Simulation summary

Formula; Symmetry; Case; Method; Remark; Surface energy γ [J m⁻²]
antiperovskite InTi3N; -; (310) surface plane; r2SCAN; -; 1.95
CoMnGe4; I4/m, #87; (102) surface plane; r2SCAN; -; 0.80
ordered Ga0.5Al0.5Cl2; P21/c, #14; (102) surface plane; r2SCAN; -; 0.06
Hg3BeTe4; P-43m; (110) surface; r²SCAN+rVV10; -; 0.30
In2CdCu2Se5; C2221, #20; (401) surface plane; r2SCAN; -; 0.43
NbTlS2; P-6m2, #187; (0001) surface plane; r2SCAN; -; 0.14
Mo2FeTlO8; P-3m1, #164; (0001) surface plane; r2SCAN; may be polar; 0.51
ScBC; P63/mmc, #194; (0001) surface plane; r2SCAN; -; 2.35
Cd5Ag5Sr2; Pmmm, #47; (013) surface plane; r2SCAN; -; 0.75
GaFe4Mn; P-1, #2; (011) surface plane; r2SCAN; -; 2.17
Nb4Fe4Si7; I4/mmm; (110) surface; r2SCAN; -; 2.29
Sc5Sb4S; I4/m, #87; (310) surface plane; r²SCAN+rVV10; -; 0.69